{"compound": "BaTa₂O₆ (110) surface", "space_group": "Fm3̄m, cubic", "method": "DFT (r2SCAN)", "E_vac − E_VBM [eV]": 5.1}
{"compound": "Hf₃NiPt₂", "space_group": "Cmcm, orthorhombic", "method": "DFT (r2SCAN)", "atomic volume [Å³/atom]": 18}
{"compound": "Nb₂CSe₂", "space_group": "P3̄c1, trigonal", "method": "r2SCAN+rVV10", "IP of the freestanding monolayer [eV]": 5.26, "vacuum level offset ΔE_vac between the two sides of an isolated layer [eV]": 0.00, "calculated band gap shift of the free-standing single layer relative to the bulk [eV]": 0.00, "isolated-layer net areal moment density m/A [μB per nm²]": 0, "exfoliation energy (E_exf) [meV/Å²]": 20.7}
{"compound": "chalcopyrite MgGeSb₂", "method": "r2SCAN+rVV10", "enthalpy of formation [eV/atom]": -0.1}
{"compound": "W3ReC4", "space_group": "P-6m2", "method": "DFT (r2SCAN)", "magnetic moment per atom [μB/atom]": 0.0}
{"compound": "W5Ge", "space_group": "P4/nmm", "method": "DFT (r2SCAN)", "enthalpy of formation [eV/atom]": 0.0}
{"compound": "Ni2VRe2SbO14", "space_group": "P3", "method": "r2SCAN+U+rVV10", "modulus of rigidity [GPa]": 37, "tensile modulus [GPa]": 93}
{"compound": "Cs₂PdTe₂ (011) surface", "space_group": "Immm, orthorhombic", "method": "r2SCAN+rVV10", "surface energy σ [J/m²]": 0.3}
{"compound": "CsCu₆Ge₂", "space_group": "P4/mmm, tetragonal", "method": "DFT (r2SCAN)", "enthalpy of formation [eV/atom]": 0.0}
{"compound": "CaMgMo₆S₈", "space_group": "P1̄, triclinic", "method": "r2SCAN+rVV10", "modulus of rigidity [GPa]": 34, "tensile modulus [GPa]": 89}
{"compound": "Ta₃Pt (001) surface", "space_group": "P4/nmm, tetragonal", "method": "DFT (r2SCAN)", "vacuum work function [eV]": 4.8}
{"compound": "CaBiZnO₂(AsO₄)", "space_group": "Pnma, orthorhombic", "method": "hybrid DFT (HSE06)", "calculated E_g^dir [eV]": 4.59}
{"compound": "Ag2HgGeSeS3", "space_group": "Cm", "system": "(001) surface", "method": "DFT (r2SCAN)", "surface energy σ [J/m²]": 0.3}
{"compound": "Nd3Au3Sb4", "space_group": "I-43d", "system": "interstitial H", "method": "DFT (r2SCAN)", "remark": "4f moments left out", "E_bind (single H interstitial) [eV]": -1.21, "relaxation volume of one H interstitial [Å3]": 6.3, "Δμ_tot of the cell upon incorporation of a single H atom [Bohr magnetons]": 0.00}
{"compound": "TaPd₁₀Cu₄", "space_group": "I4/m, tetragonal", "method": "DFT (r2SCAN)", "atomic volume [Å³/atom]": 14}
{"compound": "Sc₂TaS₆", "space_group": "R3̄, rhombohedral", "method": "r2SCAN+D4", "enthalpy of formation [eV/atom]": -1.6}
{"compound": "Ba4ZrO6", "space_group": "R-3c", "method": "hybrid DFT (HSE06)", "calculated E_g^dir [eV]": 4.58}
{"compound": "antiperovskite Ni₃InN (310) surface", "system": "no spin", "method": "r2SCAN+rVV10", "surface energy σ [J/m²]": 1.7}
{"compound": "K₂CdH₄", "space_group": "Pnma, orthorhombic", "method": "hybrid DFT (HSE06)", "calculated E_gap [eV]": 4.9}
{"compound": "LiNi₅Sn₃ (0001) surface", "space_group": "P6₃22, hexagonal", "method": "DFT (r2SCAN)", "surface energy σ [J/m²]": 1.1}
{"compound": "Ga₇BN₈", "space_group": "Cm, monoclinic", "method": "DFT (r2SCAN)", "modulus of rigidity [GPa]": 123, "tensile modulus [GPa]": 309}
{"compound": "BaSrCaH₄Cl₂", "space_group": "P4/nmm, tetragonal", "method": "hybrid DFT (HSE06)", "calculated E_g^dir [eV]": 2.68, "calculated electronic band gap E_g with SOC included [eV]": 2.58}
{"compound": "NaLi₅Mg₂V₈B₁₈F₂", "space_group": "P3m1, trigonal", "method": "DFT (r2SCAN)", "enthalpy of formation [eV/atom]": -0.9}
{"compound": "Cs₂MgZn₂Te₄", "space_group": "Ibam, orthorhombic", "system": "point defect Cu_Zn", "method": "the study of a defect (r2SCAN, against HSE06's band edges, with one trapped carrier's self-interaction removed)", "defect formation energy for a midgap Fermi level, minimized over the allowed atomic chemical potentials [eV]": 0.06}
{"compound": "TiMnCo (211) surface", "space_group": "Imma, orthorhombic", "method": "DFT (r2SCAN)", "surface energy σ [J/m²]": 2.4}
{"compound": "Pd8Zr27N24", "space_group": "R32", "method": "DFT (r2SCAN)", "enthalpy of formation [eV/atom]": -1.7}
{"compound": "MnCo₈", "space_group": "I4/mmm, tetragonal", "method": "DFT (r2SCAN)", "magnetic moment per atom [μB/atom]": 2.0}
{"compound": "α-SnTe (011̄2) surface", "method": "r2SCAN+rVV10", "surface energy σ [J/m²]": 0.3}
{"compound": "Cs₂Cu₂ThS₄", "space_group": "Pnnm, orthorhombic", "method": "hybrid DFT (HSE06)", "atomic volume [Å³/atom]": 31}
{"compound": "PtSO₄ (101) surface", "space_group": "P4₂/m, tetragonal", "system": "on: cation", "method": "DFT (r2SCAN)", "ΔE_ads(CO) at a metal/metalloid cation site [eV]": -3.16, "ΔE_ads(H₂O) at a metal/metalloid cation site [eV]": -2.06, "CO adsorption energy minus H₂O adsorption energy on a metal/metalloid cation [eV]": -1.10}
{"compound": "AuGa₈Br₈Cl₇", "space_group": "P1, triclinic", "method": "rev-vdW-DF2", "atomic volume [Å³/atom]": 29}
{"compound": "Li₂₈Zr₁₇N₃₂", "space_group": "Cm, monoclinic", "method": "DFT (r2SCAN)", "modulus of rigidity [GPa]": 103, "tensile modulus [GPa]": 248}